Calculations on an In dopant on a Zn site (In_Zn) (9-fold site) in Pt2Zn3Sn2 (space group P63/mmc) (1 out of 18) with r²SCAN yield a DOS near EF (about ±0.4 eV) of 0.254 states/eV per atom.